Computed values

- a 6-atom Re cluster on α-cristobalite SiO2(101) with 2.4 OSiMe3 and 2.4 OH per nm²: r²SCAN+rVV10 (remark: this method missed its lab check; reactions weren't searched for, so a lower one may exist) energy difference E(surface bonds broken) − E(lowest intact form) -2.66 eV